Calculations on the reaction SiH3(nBu) → C4H11Si* + H* (by C-H scission; SiH3(nBu) = butylsilane) on bare W(110) (1.13 nm² cell) with r2SCAN+rVV10 yield a Bader net atomic charge of the reacting W at the saddle point of 0.35 e, a Bader net atomic charge of the reacting C at the saddle point of -0.19 e and a Bader net atomic charge of the reacting H at the saddle point of -0.22 e.